DFT results

LAK on r2SCAN geometries run on amorphous InGaZnO_x (In/Ga/Zn molar ratio 3/1/1), In atom (neighbours O at 2.02, 2.11, 2.19 and 2.19 Å; H at 1.91 Å; nearest metal In at 3.04 Å; 1.91 Å from the defect) at interstitial H (charge -1; as H on metal; nearest metals In at 1.9 Å, In at 1.9 Å, Ga at 2.7 Å, Zn at 3.0 Å and Zn at 3.0 Å) (remark: such values missed their lab check, which had only other elements; a learned potential made the glass; usually not the lowest form at this charge; includes a lasting rearrangement of the glass) finished: ¹¹⁵In quadrupolar coupling constant C_Q = -236 MHz, asymmetry parameter of the nuclear quadrupole interaction = 0.74
r2SCAN run on a-InGaZnO4 (cooling rate 270 K/ps), In atom (bonded to 5 O; 3.19 Å from the defect) at interstitial H (charge -1; as a hydroxyl; nearest metals Zn at 2.5 Å, In at 2.5 Å, In at 2.7 Å, Zn at 2.7 Å and Zn at 2.8 Å) (remark: such values missed their lab check, which had only other elements; a learned potential made the glass; the structure isn't a minimum in HSE06; it may ionize in a larger cell; metals trap two of the electrons, and in HSE06 such forms are almost never as stable as charge +1; includes a lasting rearrangement of the glass) finished: ¹¹⁵In quadrupolar coupling constant C_Q = 293 MHz, asymmetry parameter of the nuclear quadrupole interaction = 0.06
LAK on r2SCAN geometries run on In-Zn-O in the amorphous phase (In:Zn at. ratio 5:1), In atom (bonded to 6 O at 2.14 to 2.39 Å), sample 2, generated by quenching, no defect introduced (remark: such values missed their lab check, which had only other elements; a learned potential made the glass; the sign means little, as η is near 1) finished: ¹¹⁵In quadrupolar coupling constant C_Q = -116 MHz
HSE06 on r2SCAN geometries run on amorphous InGaZnO_x (In/Ga/Zn molar ratio 10/1/1), In atom (bonded to 5 O at 2.09 to 2.22 Å), sample 1, generated by quenching, no defect introduced (remark: such values missed their lab check, which had only other elements; a learned potential made the glass; the sign means little, as η is near 1) finished: ¹¹⁵In quadrupolar coupling constant C_Q = 266 MHz
LAK on r2SCAN geometries run on In-Ga-O in the amorphous phase (In:Ga at. ratio 1:1), In atom (bonded to 6 O; 3.92 Å from the defect) at interstitial H (charge -1; as H on metal; nearest metals In at 1.8 Å, Ga at 2.1 Å, In at 2.3 Å, Ga at 3.3 Å and In at 3.4 Å) (remark: such values missed their lab check, which had only other elements; a learned potential made the glass; usually not the lowest form at this charge) finished: ¹¹⁵In quadrupolar coupling constant C_Q = -222 MHz
r2SCAN with semicore states run on amorphous InGaZnO_x (In/Ga/Zn molar ratio 3/1/2), In atom (bonded to 6 O at 2.11 to 2.33 Å), sample 7, generated by quenching, no defect introduced (remark: such values missed their lab check, which had only other elements; a learned potential made the glass) finished: ¹¹⁵In quadrupolar coupling constant C_Q = -68 MHz
LAK on r2SCAN geometries run on amorphous In-Ga-Zn oxide (In:Ga:Zn = 5:1:6), In atom (bonded to 6 O at 2.13 to 2.26 Å), defect-free, quenched sample 4 (remark: such values missed their lab check, which had only other elements; a learned potential made the glass) finished: ¹¹⁵In quadrupolar coupling constant C_Q = 174 MHz
HSE06 on r2SCAN geometries run on In-Ga-O in the amorphous phase (In:Ga at. ratio 3:1), In atom (bonded to 6 O; 2.57 Å from the defect) at an O vacancy holding two H (charge +2; as one H on metal and a hydroxyl; the missing O was bonded to 3 In; nearest metals In at 1.8 Å, In at 2.2 Å, In at 2.3 Å, In at 3.7 Å and In at 3.7 Å) (remark: such values missed their lab check, which had only other elements; a learned potential made the glass) finished: ¹¹⁵In quadrupolar coupling constant C_Q = 206 MHz
LAK on r2SCAN geometries run on amorphous InGaZnO_x (In/Ga/Zn molar ratio 2/1/2), In atom (bonded to 6 O at 2.09 to 2.40 Å), sample 3, generated by quenching, no defect introduced (remark: such values missed their lab check, which had only other elements; a learned potential made the glass; the sign means little, as η is near 1) finished: ¹¹⁵In quadrupolar coupling constant C_Q = 158 MHz
r2SCAN with semicore states run on amorphous InGaZnO_x (In/Ga/Zn molar ratio 2/1/1), In atom (bonded to 5 O at 2.06 to 2.19 Å), sample 7, generated by quenching, no defect introduced (remark: such values missed their lab check, which had only other elements; a learned potential made the glass) finished: ¹¹⁵In quadrupolar coupling constant C_Q = 146 MHz
LAK on r2SCAN geometries run on In-Ga-O in the amorphous phase (In:Ga at. ratio 1:5), In atom (bonded to 5 O; 3.99 Å from the defect) at an O vacancy (charge +2; the missing O was bonded to 4 Ga; nearest metals Ga at 2.2 Å, Ga at 2.2 Å, Ga at 2.5 Å, Ga at 2.7 Å and Ga at 3.5 Å) (remark: such values missed their lab check, which had only other elements; a learned potential made the glass) finished: ¹¹⁵In quadrupolar coupling constant C_Q = 389 MHz
HSE06 on r2SCAN geometries run on amorphous InGaZnO_x (In/Ga/Zn molar ratio 1/1/2), In atom (bonded to 6 O; 3.49 Å from the defect) at an O vacancy (charge +2; the missing O was bonded to 2 Ga and 1 Zn; nearest metals Ga at 1.7 Å, Zn at 1.9 Å, Ga at 1.9 Å, Zn at 3.3 Å and In at 3.3 Å) (remark: such values missed their lab check, which had only other elements; a learned potential made the glass; the structure isn't a minimum in HSE06; includes a lasting rearrangement of the glass) finished: ¹¹⁵In quadrupolar coupling constant C_Q = 142 MHz
r2SCAN run on In-Zn-O in the amorphous phase (In:Zn at. ratio 2:1), In atom (bonded to 6 O at 2.11 to 2.27 Å), sample 1, generated by quenching, no defect introduced (remark: such values missed their lab check, which had only other elements; a learned potential made the glass) finished: ¹¹⁵In quadrupolar coupling constant C_Q = 191 MHz, asymmetry parameter of the nuclear quadrupole interaction = 0.58
LAK on r2SCAN geometries run on In-Ga-O in the amorphous phase (In:Ga at. ratio 2:1), In atom (bonded to 5 O and 1 H; to 6 O without the defect; 1.98 Å from the defect) at an O vacancy holding one H (charge +1; as H on metal; the missing O was bonded to 2 In and 1 Ga; nearest metals Ga at 1.9 Å, In at 2.0 Å, In at 2.1 Å, Ga at 3.4 Å and In at 3.6 Å) (remark: such values missed their lab check, which had only other elements; a learned potential made the glass; the sign means little, as η is near 1) finished: ¹¹⁵In quadrupolar coupling constant C_Q = -268 MHz
HSE06 on r2SCAN geometries run on amorphous InGaZnO_x (In/Ga/Zn molar ratio 5/1/3), In atom (bonded to 6 O at 2.09 to 2.30 Å), sample 3, generated by quenching, no defect introduced (remark: such values missed their lab check, which had only other elements; a learned potential made the glass) finished: ¹¹⁵In quadrupolar coupling constant C_Q = -206 MHz
HSE06 on r2SCAN geometries run on In-Zn-O in the amorphous phase (In:Zn at. ratio 1:1), In atom (bonded to 5 O; 2.64 Å from the defect) at interstitial H (charge +1; as a hydroxyl; nearest metals In at 2.6 Å, In at 2.6 Å, In at 2.7 Å, In at 2.8 Å and In at 2.8 Å) (remark: such values missed their lab check, which had only other elements; a learned potential made the glass; includes a lasting rearrangement of the glass) finished: ¹¹⁵In quadrupolar coupling constant C_Q = -192 MHz